Simulation summary

A neutral Li interstitial in GaAl3O6 [R3] (40-atom cell, from the pure elements) was studied in MACE-MPA-0 (machine-learned potential), where its E_f equals 0.31 eV. HfSi2N4 [Pm] was studied in GGA-PBE, where its density equals 5.502 g/cm³, its avg. NN distance r_NN equals 1.785 Å, its unit-cell parameter a equals 7.946 Å, its b-axis lattice constant equals 3.080 Å, its c lattice constant equals 7.979 Å and its lattice parameter β (conventional cell) equals 116.0 deg. α-tin was studied in GGA-PBEsol, where its electronic density of states near the Fermi level (within about 0.4 eV) equals 0.086 states/eV per atom. Within r2SCAN+D4, a neutral N vacancy (site 5 of 6) in Ga5InN6 [P3m1] (48-atom cell, from the pure elements) is found to have an E_f of 3.95 eV. Within r²SCAN, the (010) facet of Ge₂SeTe [Cm, No. 8] (8.1 Å thick layer) is found to have an avg. NN distance r_NN of 2.588 Å, a vertical distance between the film's topmost and bottommost nuclei of 6.241 Å and a shortest interatomic distance of 2.474 Å. RuCePO [P4/nmm, No. 129] was studied in LAK, where its electronic density of states near the Fermi level (within about 0.4 eV) equals 0.456 states/eV per atom, its spin polarization around the Fermi energy equals 56.26 % and its largest atomic spin magnetic moment equals 0.858 Bohr magnetons. Within PBE0@PBE, the (001) facet of hafnium oxide [Pbca, No. 61] (10.1 Å thick layer) is found to have a theoretical E_gap of 6.20 eV. As measured, HfO2 (phase not stated) has a band gap of 6.0 eV (gate oxide). BaPbSr2Sn4O12 [I4/mmm] was studied in r²SCAN, where its volume per atom equals 13.7 A^3/atom. LiNaB₂O₄ [Pc, No. 7] was studied in GGA-PBEsol, where its m_e* equals 0.57 m₀. The (112̄0) facet of w-boron nitride (8.9 Å thick layer) was studied in PET-OMat-S (machine-learned potential), where its surface energy γ equals 2.27 J m-2. The (112̄0) facet of CuPt-ordered In₂AsSb (4.5 Å thick layer) was studied in r²SCAN, where its electron affinity equals 3.61 eV. Within GGA-PBEsol, the (110) facet of chalcopyrite copper indium telluride (4.4 Å thick layer) is found to have an electron affinity of 3.89 eV. Within GGA-PBE, Ag at the Pd position in Pb₂Pd [I4/mcm, No. 140] (sublattice concentration 1/8) is found to have an electronic density of states near the Fermi level (within about 0.4 eV) of 0.466 states/eV per atom. A neutral Ca antisite on the Zn site in ZnIrHfCa [F4̄3m, No. 216] (simulation box of 32 atoms) was studied in DFT-LDA, where its electronic density of states near the Fermi level (within about 0.4 eV) equals 0.587 states/eV per atom. The (001) facet of IrRu [Pmmn, No. 59] (4.7 Å thick layer) was studied in rev-vdW-DF2, where its WF equals 5.16 eV. Within PET-OMat-S (machine-learned potential), the (010) facet of yttrium scandate [P2₁/m, No. 11] (5.6 Å thick layer) is found to have a surface energy γ of 1.09 J m-2.